NH₂NH adsorbed on Ru(101̄5) already carrying 8.9 NH adsorbates per square nanometre, 1.35 nm² of surface per periodic cell / rev-vdW-DF2 (remark: this method missed its lab check on clean surfaces) / ΔE_form (ref. NH₃(g) and H₂(g)) 1.21 eV / change in adsorption energy relative to the clean surface (positive = weaker binding) 1.27 eV
1,1,1,5,5,5-hexafluoro-4-hydroxypent-3-en-2-one on clean Pd(111), molecularly adsorbed at 0.95 per nm² / rev-vdW-DF2 (remark: the same calculation in r2SCAN+rVV10 missed its lab check) / ΔE_ads (negative means binding) -1.25 eV
aluminum nitride AlN [P6₃mc, No. 186], (101̄0) cleavage with Ge replacing Al atoms at the fracture plane, WZ phase, Ge coverage of the plane 1.62 nm⁻² = 1 per 4 primitive surface cells, cell charge q = 0, interlayer distance at the cut 1.79 Å, both surfaces Al–N terminated / r²SCAN (remark: on a k-mesh that may miss the band edges) / calculated bandgap at a rigid opening displacement of 0.25 Å 0.72 eV / calculated bandgap at a rigid opening displacement of 0.45 Å 0.82 eV / calculated bandgap at a rigid opening displacement of 0.65 Å 0.88 eV / calculated bandgap at a rigid opening displacement of 0.9 Å 0.92 eV / calculated bandgap at a rigid opening displacement of 1.4 Å 0.92 eV / calculated bandgap at a rigid opening displacement of 2.2 Å 0.93 eV
bare Ag(111) surface, ordered monolayer of the phosphonic acid C12H24F3O3P (R-PO(OH)2 → RPO3H* + ½ H2, R = 12,12,12-trifluorododecyl), packing density 3.97 molecules/nm², 2 per supercell / optB88-vdW on rev-vdW-DF2 geometries (remark: not checked against measurements; noisy by about 0.05 eV) / substrate work function before coating 4.81 eV
rutile TiO2 [P42/mnm], F on O's site next to F on O's site, charge +1, spin 1/2, about C1 symmetry, nucleus: Ti with 6 O at 2.01 to 2.04 Å, with the most spin / DD-PBE0 on HSE06 geometries (remark: hardly checked against measurements for such a metal; this charge is never the stable one; the orbital term is left out, and may be large) / A_dip(⁴⁷Ti) (A∥ = A_iso + 2A_dip) 10.4 MHz
hexagonal La₂O₃, complex formed by Zr substituting for La and a vacancy on the O sublattice, charge -2, spin 3/2, on the O site with 4 La at a mean 2.39 Å, about C3v symmetry, nucleus: La with 7 O at 2.36 to 2.79 Å, 3.7 Å from the atom with the most spin / HSE06 (remark: hardly checked against measurements for such a metal; the orbital term is left out, and may be large; the isotropic part lacks core polarization) / ¹³⁹La A-tensor principal component (smallest in magnitude) 50.6 MHz / intermediate-magnitude principal value of the HFC tensor A(¹³⁹La) 50.6 MHz / largest-magnitude principal value of the ¹³⁹La hyperfine tensor 70.5 MHz
a Ga vacancy near the interface of SiO2 on GaN(1-100), 3.4 Å into the GaN from interface 2, at a site bonded to 4 N / HSE06 (remark: one site in one model; the defect moves or rebonds away from this site; this method missed its lab check) / ε(+2/0) − E_VBM, a-SiO₂ 2.20 eV / E_C − E_t (+2/0, a-SiO₂) 5.28 eV
(OH + H)/Si₀.₅Ge₀.₅(100) (Si–OH and Ge–H on each dimer, alternate sides of the row), Cl atom (bonded to H and 3 F) of intact adsorbed ClF3, adsorbate coverage of 0.82 per nm² / r²SCAN ΔSCF on r²SCAN+rVV10 geometries (remark: not checked against measurements; one random arrangement of the alloy; at best metastable, as a reacted form is lower) / initial-state contribution to the Cl 2p3/2 core-level shift relative to Cl bonded to 3 F in gas-phase ClF₃ -2.24 eV